α-cristobalite SiO2(101) with 4.9 single silanols per nm², etch step (*CH2)SiF3 + H2O(g) → *CH3 + SiF3(OH)(g) (H2O breaking the last Si-C back bond), 1.63 nm² cell / HSE06-D3(BJ)//r2SCAN+rVV10 (remark: r2SCAN+rVV10 missed its lab check on barriers) / activation barrier (from the adsorbed state) 2.08 eV / transition-state energy (relative to the separated reactants) 1.51 eV / reverse barrier (from the adsorbed products) 2.77 eV
H-terminated Si(111) (one H per surface Si atom), etch step Br2(g) → Br (on a further Si) + Br (on a further Si), with the surface's Si-Si parted, and Si-H formed (the first reaction of Br2 near the Ge-Si back bond of (*Si)GeBr3), computational cell spanning 1.15 nm² in the surface plane / rev-vdW-DF2//r2SCAN+rVV10 (remark: r2SCAN+rVV10 missed its lab check on barriers; another bond may react more easily) / activation barrier (from the adsorbed state) 0.72 eV / transition-state energy (relative to the separated reactants) 0.28 eV / reverse barrier 0.35 eV / overall barrier (largest rise from any state to a later one) 0.72 eV
(0001)-oriented beta-Si3N4 with surface concentrations of 6.0 NH2/nm2 and 6.0 NH/nm2, reaction N-H* + Y(MeCp)3 → N-Y(MeCp)2* + MeCpH (first ligand exchange), calculated in a cell of 1.50 square nanometers / HSE06-D3(BJ)//r2SCAN+rVV10 (remark: r2SCAN+rVV10 missed its lab check on barriers) / activation barrier (from the adsorbed state) 1.86 eV / transition-state energy (relative to the separated reactants) 0.71 eV / reverse barrier (from the adsorbed products) 0.86 eV / overall barrier (largest rise from any state to a later one, desorption included) 1.86 eV
amorphous Si2N2O with 1.7 NH2, 3.4 OH and 3.4 NH per nm², etch step (*O)SiF3 + HCl(g) → *OH + SiClF3(g) (HCl breaking the last Si-O back bond; once the site has reacted with 2 HF; the site also has a dative bond to *NH2), at the Si that starts bonded to F at 1.64, F at 1.64, F at 1.67, N at 1.75 and O at 1.77 Å, whose 1.77 Å bond breaks, 1.18 nm² cell / r2SCAN+rVV10 (remark: this method missed its lab check on barriers; a higher saddle may lie on the way; a proton is already shared or passed in the adsorbed state; its edge-sharing tetrahedra may be unusually reactive; one patch of a glass that a learned potential made; one site of one small amorphous model; other bonds change too; the reference surface relaxed to a lower form; the surface is metastable, as it has a lower form) / activation barrier (from the adsorbed state) 2.94 eV
(2×1) oxygen-covered Mo(110) surface at half-monolayer coverage in threefold sites, reaction SiH3(NiPr2) → SiH3* + NiPr2* (dissociative adsorption), cell cross-section 1.12 nm² parallel to the surface / rev-vdW-DF2//r2SCAN+rVV10 (remark: r2SCAN+rVV10 missed its lab check on barriers; a barrierless path may exist; a lower path may exist) / activation barrier (from the adsorbed state) 1.24 eV / transition-state energy (relative to the separated reactants) 0.70 eV / reverse barrier 0.78 eV / overall barrier (largest rise from any state to a later one) 1.24 eV
H-terminated Ge(111) (one H per surface Ge atom), etch step (*Ge)SiI3 + HCl(g) → *GeH + SiI3Cl(g) (HCl breaking the last Si-Ge back bond), computational cell spanning 1.25 nm² in the surface plane / HSE06-D3(BJ)//r2SCAN+rVV10 with a ωB97M-V cluster correction (remark: r2SCAN+rVV10 missed its lab check on barriers) / activation barrier (from the adsorbed state) 2.38 eV / transition-state energy (relative to the separated reactants) 2.15 eV / reverse barrier (from the adsorbed products) 2.62 eV / overall barrier (largest rise from any state to a later one, desorption included) 2.38 eV
(100)-oriented Si0.5Ge0.5 with every surface dimer passivated as Si–OH and Ge–H, on alternate sides of the dimer row, etch step (*Ge)2(*GeH)Si(OH) + H2O(g) → (*Ge)2Si(OH)2 + *GeH2 (H2O breaking the Si-Ge dimer bond), Si site with initial bond lengths Si-O 1.66 Å and Si-Ge 2.39, 2.39, 2.46 Å, breaking the 2.46 Å bond, 1.22 nm² cell / rev-vdW-DF2//r2SCAN+rVV10 (remark: r2SCAN+rVV10 missed its lab check on barriers; one random arrangement of the alloy) / activation barrier (from the adsorbed state) 1.24 eV / transition-state energy (relative to the separated reactants) 0.66 eV / reverse barrier 1.48 eV